Formula, Space group, Functional, Result
NiBiO3, R-3, r2SCAN+U, Ni-site μ_spin magnitude (incl. SOC) 1.64 μB; O-site μ_spin magnitude (incl. SOC) 0.16 μB; total spin magnetic moment with spin-orbit coupling 1.10 μB per formula unit
SrNiAl9, P63/mmc, r2SCAN meta-GGA, "plasma energy ħω_p 4.46 eV; rms Fermi velocity ⟨v_F²⟩^(1/2) 7.16 ×10⁵ m/s; product of resistivity and mean free path 18.5 ×10⁻¹⁶ Ω m²; ωp,min 4.35 eV; highest plasma frequency ωp in any direction 4.66 eV; ρλ along the most favorable axis 17.7 ×10⁻¹⁶ Ω m²"
C22H13ClN2, P-1, r2SCAN+rVV10 shifted to the HSE06 gap, principal index of refraction at λ = 589 nm with vibration direction 52° from c 1.62; 589 nm refractive index along an indicatrix axis inclined at 21° to a 2.04; principal index of refraction at λ = 589 nm with vibration direction 38° from c 2.79
TlRb3O2, Pmmn, r2SCAN+rVV10, oxygen 2p occupation number per atom 5.2; mean energy of the filled oxygen 2p states measured from the valence band edge -0.98 eV